Computed values

According to HSE06 on r2SCAN+rVV10 geometries, antipolar o-HfO₂ (Pbca) with 3.12% Ca cation substitution compensated by 1.56% vacancies on the O sublattice (lattice-matched to the polar phase's (001) plane under +2% biaxial strain, own minimum-energy orientation, cation disorder from a single Hf₃₁CaO₆₃ SQS) (remark: not checked against measurements) has a calculated E_g (counting any defect levels) of 5.79 eV.